DFT results

Within r²SCAN+rVV10, the band of the O-H stretch of hydrogen-bonded OH bonded to Hf and Si (one mode per cell) at the reacting site before the step O-HfI3* + NH3 → O-HfI2(NH2)* + HI (earlier: HfI4 binds at O-H and loses I as HI) on alpha-cristobalite SiO₂ (101) surface carrying 4.9 × 10¹⁴ single silanols/cm² (cell area 1.6 nm²) (remark: not checked against measurements) is found to have an infrared intensity (per cell, field normal to the surface) of 2.0 km/mol.